Calculated properties

- the reaction PF* → F* + P* on Ir(111): optB88-vdW//rev-vdW-DF2 (remark: the same calculation in rev-vdW-DF2 missed its lab check) activation barrier from the adsorbed reactant 0.91 eV